Computed values

amorphous In-Ga-Zn oxide (In:Ga:Zn = 2:3:1), Ga atom (bonded to 4 O; 2.78 Å from the defect) at interstitial H (charge -1; as a hydroxyl; nearest metals Ga at 2.6 Å, Ga at 2.6 Å, Ga at 2.8 Å, Ga at 3.4 Å and Zn at 3.4 Å)
functional: HSE06 on r2SCAN geometries
remark: such values missed their lab check; a learned potential made the glass; it may ionize in a larger cell; metals trap two of the electrons, and in HSE06 such forms are almost never as stable as charge +1
NQCC C_Q for Ga-71: 15.5 MHz

amorphous gallium-zinc oxide (2:1 Ga:Zn), Ga atom (bonded to 4 O; 3.61 Å from the defect) at an O vacancy holding one H (charge -1; as H on metal; the missing O was bonded to 2 Ga and 2 Zn; nearest metals Ga at 1.8 Å, Zn at 2.1 Å, Zn at 2.1 Å, Ga at 2.4 Å and Ga at 3.3 Å)
functional: LAK on r2SCAN geometries
remark: such values missed their lab check; a learned potential made the glass; metals trap two of the electrons; includes a lasting rearrangement of the glass
NQCC C_Q for Ga-71: 22.6 MHz

In-Ga-Zn oxide (amorphous, 3:2:1 metal atomic ratio), Ga atom (bonded to 4 O at 1.79 to 1.90 Å), no defects, quench #7
functional: r2SCAN with semicore states
remark: such values missed their lab check; a learned potential made the glass
NQCC C_Q for Ga-71: -28.7 MHz

amorphous Ga2O3, Ga atom (bonded to 5 O; 3.78 Å from the defect) at an O vacancy holding two H (charge 0; as two H on metals; the missing O was bonded to 3 Ga; nearest metals Ga at 1.8 Å, Ga at 1.9 Å, Ga at 2.0 Å, Ga at 2.8 Å and Ga at 3.2 Å)
functional: LAK on r2SCAN geometries
remark: such values missed their lab check; a learned potential made the glass
NQCC C_Q for Ga-71: -15.8 MHz

amorphous Ga-Zn oxide (Ga:Zn = 1:2), Ga atom (bonded to 4 O; 3.79 Å from the defect) at interstitial H (charge -1; as H on metal; nearest metals Ga at 1.5 Å, Ga at 2.6 Å, Zn at 2.9 Å, Zn at 3.0 Å and Ga at 3.1 Å)
functional: LAK on r2SCAN geometries
remark: such values missed their lab check; a learned potential made the glass; usually not the lowest form at this charge; includes a lasting rearrangement of the glass
NQCC C_Q for Ga-71: 12.0 MHz

amorphous gallium-zinc oxide (5:1 Ga:Zn), Ga atom (with a share of the trapped electrons; neighbours O at 1.86, 1.90 and 1.94 Å; nearest metal Ga at 2.46 Å; 1.56 Å from the defect) at an O vacancy (charge 0; the missing O was bonded to 3 Ga and 1 Zn; nearest metals Ga at 1.6 Å, Ga at 1.8 Å, Ga at 2.1 Å, Zn at 2.7 Å and Ga at 3.5 Å)
functional: HSE06 on r2SCAN geometries
remark: such values missed their lab check; a learned potential made the glass
NQCC C_Q for Ga-71: -19.0 MHz
EFG asymmetry parameter η: 0.59

In-Ga-Zn oxide (amorphous, 1:3:6 metal atomic ratio), Ga atom (bonded to 4 O; 3.89 Å from the defect) at interstitial H (charge -1; as H on metal; nearest metals Zn at 1.6 Å, Zn at 1.7 Å, Zn at 2.8 Å, Zn at 2.8 Å and Ga at 2.9 Å)
functional: HSE06 on r2SCAN geometries
remark: such values missed their lab check; a learned potential made the glass; usually not the lowest form at this charge; includes a lasting rearrangement of the glass; the sign means little, as η is near 1
NQCC C_Q for Ga-71: -10.6 MHz

In-Ga-Zn oxide (amorphous, 1:4:1 metal atomic ratio), Ga atom (bonded to 5 O; to 4 O without the defect; 3.71 Å from the defect) at an O vacancy holding one H (charge -1; as H on metal; the missing O was bonded to 2 Ga; nearest metals Ga at 1.9 Å, Ga at 2.3 Å, Zn at 2.6 Å, Ga at 2.9 Å and Zn at 3.0 Å)
functional: HSE06 on r2SCAN geometries
remark: such values missed their lab check; a learned potential made the glass; metals trap two of the electrons, and in HSE06 such forms are almost never as stable as charge +1
NQCC C_Q for Ga-71: 15.4 MHz